Simulation summary

r2SCAN, of the electrons alone, at long wavelengths run on RbSbS2 in C2/c finished: n_max − n_min = 0.734, index of refraction = 2.199
r2SCAN run on MgNNa in Pnma, #62 finished: calculated minimum vertical gap between the valence and conduction bands = 1.88 eV
PBEsol run on tetradymite-type Hf₂PTe₂ finished: phonon-limited resistivity along the most conductive direction at 300 K = 27.42 uOhm cm, ratio of the resistivity along the least conductive direction to that along the most conductive = 2.69, resistivity due to phonon scattering at 77 K, calculated with Ziman's formula = 6.27 uOhm cm, phonon-limited TCR at 300 K = 0.36 % per K, electron momentum relaxation time at 300 K (Drude model) = 9.2 fs, DFT-PBEsol intraband plasma frequency = 3.92 eV
phonons alone in r2SCAN, at 300 K run on As₃SiY₄ in Pm3̄m, #221 finished: electron λ_mfp (300 K, r2SCAN) = 12.9 nm